DFT results

Task: estimate the B2GP-PLYP-D3(BJ)//ωB97X-D3(BJ) result for the gas-phase dissociation InF3(OMe2) → InF2(OMe2) + F (remark: not checked against measurements).
Answer: bond dissociation energy D_0 4.69 eV

Task: estimate the CCSD(T)//ωB97X-D3(BJ) result for the unimolecular gas-phase decomposition of SnO(OH)2 to SnO(OH) + OH (remark: not checked against measurements).
Answer: bond dissociation energy D_0 3.13 eV

Task: estimate the r²SCAN-D4//ωB97X-D3(BJ) result for the reaction TiF(OH)(g) → Ti(OH)(g) + F(g) (remark: not checked against measurements; a ground state's spin is unsure).
Answer: bond dissociation energy D_0 6.60 eV

Q: What does B2GP-PLYP-D3(BJ)//ωB97X-D3(BJ) give for the unimolecular gas-phase decomposition of CF3COF to CF3 + FCO (parent molecule: trifluoroacetyl fluoride) (remark: not checked against measurements)?
A: The bond dissociation energy D_0 is 3.71 eV.

Task: estimate the B2GP-PLYP-D3(BJ)//ωB97X-D3(BJ) result for the gas-phase dissociation IrMeCl2 → IrCl2 + CH3 (remark: not checked against measurements).
Answer: bond dissociation energy D_0 2.38 eV

Q: What does CCSD(T)//ωB97X-D3(BJ) give for the gas-phase dissociation SiMe3F → SiMe2F + CH3 (remark: not checked against measurements)?
A: The bond dissociation energy D_0 is 4.05 eV.

Task: estimate the B2GP-PLYP-D3(BJ)//ωB97X-D3(BJ) result for the reaction GeOI(g) → GeI(g) + O(g) (remark: not checked against measurements).
Answer: bond dissociation energy D_0 4.06 eV

Task: estimate the r²SCAN-D4//ωB97X-D3(BJ) result for the gas-phase dissociation SiHMe(OEt)2 → SiMe(OEt)2 + H (remark: not checked against measurements).
Answer: bond dissociation energy D_0 3.84 eV